Q: What does vdW-DF2 give for the (11-20) surface of Be2Zn3Se5 in R3m (5.8 Å film)?
A: The computed smallest direct gap is 2.101 eV.

Q: What does DFT-PBEsol give for P on the S site (PS) (next to 5 Pb and 1 Sr) in SrPb₃S₄ in Cmmm (1 in 16)?
A: The substitution energy is 2.1 eV.

Task: estimate the DFT-PBEsol result for Cu₂SbTe₃(010) in Cc (22.0 Å film).
Answer: work function 4.8 eV

Task: estimate the DFT (r2SCAN) result for a (001) surface slab of PtNi₂ (about 11 Å thick).
Answer: density of states within about 0.2 eV of the Fermi level 1.077 states/eV per atom, spin polarisation near the Fermi level -77.92 % and largest spin moment on one atom 0.954 μB

Task: estimate the DFT (r2SCAN) result for Ga4Al3P4As3 in Cm.
Answer: lattice constant a 17.10 Å, lattice constant b 3.925 Å and lattice constant c 9.614 Å

Q: What does Stillinger-Weber (force field) give for Zn₃Se₂Te in I4̄m2?
A: The lowest optical phonon at the zone centre (negative if imaginary) is 85.89 cm⁻¹.

Task: estimate the HISS result for Ag2HgSiSeTe3 in Cm.
Answer: computed band gap 1.2 eV

Q: What does r2SCAN+SOC give for Ta₂WTiC₄(100) in I4̄m2 (8.8 Å film) (remark: doubtful)?
A: The density of states within about 0.2 eV of the Fermi level is 0.373 states/eV per atom.

Task: estimate the MS0 result for the (110) surface of Ba2SrMg in P4/mmm (15.3 Å film) (remark: doubtful: the differences between the cells may be largely numerical noise or rounding).
Answer: work function 2.5 eV

Q: What does HSE03 give for Ni₃AgAl₄ in Im3̄m?
A: The computed band gap is 0.0 eV.

Task: estimate the optB88-vdW result for AuCu₂Sn₃(112̄0) in R3̄ (10.9 Å film).
Answer: work function 4.3 eV

Q: What does MS1 give for a (110) surface slab of MgZrPd₂ (about 9 Å thick, with Zn for the outermost Mg) (remark: doubtful)?
A: The density of states within about 0.2 eV of the Fermi level is 0.614 states/eV per atom.

Task: estimate the r2SCAN+D3(BJ) result for Ti₂Nb₂CN₃(110) in P4/mmm (8.6 Å film).
Answer: work function 3.0 eV

Q: What does r2SCAN+rVV10 give for a neutral Mo-site vacancy (VMo) (site 2 of 4) in Mo₂STe₃ in Pmm2 (24-atom cell)?
A: The largest shift of a host atom is 0.159 Å.

Task: estimate the M11-L result for a neutral Sr-site vacancy (VSr) in Sr₂NiH₅ in I4mm (32-atom cell) (remark: doubtful: a missing or small moment may come from starting with too little spin, or none).
Answer: density of states within about 0.4 eV of the Fermi level 0.246 states/eV per atom

Q: What does r2SCAN+SOC give for the (001) surface of Pt2Cu in I4/mmm (22.3 Å film)?
A: The work function is 5.7 eV.

Task: estimate the PET-OMat-S (machine-learned potential) result for a neutral Bi-site vacancy (VBi) in AgBiOSe in P4/nmm (32-atom cell, from the pure elements).
Answer: formation energy 2.6 eV

Q: What does hybrid DFT (HSE06) give for Zr on the In site (ZrIn) in D019 Ni₃In (1 in 6) (remark: doubtful: it includes the strain energy of another functional's geometry)?
A: The substitution energy is -0.9 eV.

Q: What does MACE-MPA-0 (machine-learned potential) give for RuB in Immm?
A: The volume is 10 Å³/atom.

Task: estimate the mBEEF result for Mo on the vanadium site (Mo_V) in VRuRhZn in F4̄3m (1 in 8) (remark: doubtful: it includes the strain energy of another functional's geometry).
Answer: substitution energy 1.6 eV

Q: What does hybrid DFT (HSE06) give for CoAg₂Cu₃(101̄0) in P3̄m1 (9.2 Å film)?
A: The computed band gap is 0.0 eV.

Task: estimate the rev-vdW-DF2 result for Sb on the Se site (SbSe) (site 2 of 2) in 4Hb-TaSe₂ (1 in 32) (remark: doubtful: the cells may differ in a second way, such as a distortion that only some of them made, so their differences needn't come from the stated change).
Answer: substitution energy 2.1 eV

Task: estimate the r2SCAN+rVV10 result for Pt on the Ni site (PtNi) (next to 10 Cu and 2 Ni) in Ni₅Cu₇ in C2/m (1 in 15) (remark: doubtful).
Answer: net spin moment of the cell 5.311 μB

Task: estimate the DFT-PBEsol result for Pd on the Ir site (PdIr) in IrSn₂ in Fm3̄m (1 in 8).
Answer: density of states within about 0.4 eV of the Fermi level 0.413 states/eV per atom